Computed values

We ran HSE06 (partly with r²SCAN force constants) + T-matrix on the In(C) defect in beta-carborundum (q = +2, spin state 2S = 3) (remark: not checked against measurements; the defect's scattering is probably a little low; a charged defect's resonance can depend on the cell's size; leaves out scattering by the defect's spin or reorientation; from a small supercell, whose images affect the defect strongly) and found that its lowest frequency of resonant phonon scattering, identified from phase shifts, sharp or broad is 2.9 THz. When the F(P) defect in InP (indium monophosphide) (charge state 0, optimized geometry with off-center F, similar to an interstitial-vacancy complex) is calculated with PBEsol (partly with r²SCAN force constants) + T-matrix (remark: not checked against measurements; rough, as an atom is too loosely held to be harmonic), the lowest frequency of resonant phonon scattering, identified from phase shifts, sharp or broad is 1.2 THz. We ran r²SCAN + T-matrix on the Sc(C) defect in C (carbon) (space group Fd-3m) (defect charge of -1) (remark: not checked against measurements) and found that its lowest frequency of resonant phonon scattering, identified from phase shifts, sharp or broad is 4.9 THz. We ran r²SCAN + T-matrix on vanadium substituting for gallium in β-gallium sesquioxide (octahedral Ga site, +2 charge state) (remark: not checked against measurements; the defect's scattering is probably a little low; a charged defect's resonance can depend on the cell's size; the change in the bonds probably reaches beyond the atoms calculated) and found that its lowest frequency of resonant phonon scattering, identified from phase shifts, sharp or broad is 3.1 THz. When a vacancy on O's site in ZnInGaO4 (space group R3m) (ordered model, (1 Ga + 3 In)-coordinated O site, charge +2) is calculated with r²SCAN + T-matrix (remark: not checked against measurements; the defect's scattering is probably a little low; a charged defect's resonance can depend on the cell's size; the real, disordered material conducts heat much less well; a lower structure may have been missed; this charge state may not be the stable one), the lowest frequency of resonant phonon scattering, identified from phase shifts, sharp or broad is 2.4 THz. We ran r²SCAN + T-matrix on Ba on Al's site in wurtzite AlN (space group P63mc) (charge -1) (remark: not checked against measurements; the defect's scattering is probably a little low; a charged defect's resonance can depend on the cell's size) and found that its lowest frequency of resonant phonon scattering, identified from phase shifts, sharp or broad is 2.6 THz. When the Znᵢ defect in MgO (magnesium monoxide) (defect charge of +2) is calculated with PBEsol (partly with r²SCAN force constants) + T-matrix (remark: not checked against measurements; the defect's scattering is probably a little low; a charged defect's resonance can depend on the cell's size), the lowest frequency of resonant phonon scattering, identified from phase shifts, sharp or broad is 2.5 THz. When the Mgᵢ defect in cubic boron nitride (defect charge of +2) is calculated with PBEsol (partly with r²SCAN force constants) + T-matrix (remark: not checked against measurements; the defect's scattering is probably a little low; a charged defect's resonance can depend on the cell's size; from a small supercell, whose images affect the defect strongly), the lowest frequency of resonant phonon scattering, identified from phase shifts, sharp or broad is 9.1 THz. We ran HSE06 (partly with r²SCAN force constants) + T-matrix on the Ag(Ga) defect in GaAs (gallium monoarsenide) (defect charge of -2) (remark: not checked against measurements; the defect's scattering is probably a little low; a charged defect's resonance can depend on the cell's size) and found that its lowest frequency of resonant phonon scattering, identified from phase shifts, sharp or broad is 1.6 THz. When the Clᵢ defect in Si (elemental silicon) (defect charge of +1) is calculated with r²SCAN + T-matrix (remark: not checked against measurements; rough, as an atom is too loosely held to be harmonic), the lowest frequency of resonant phonon scattering, identified from phase shifts, sharp or broad is 1.3 THz.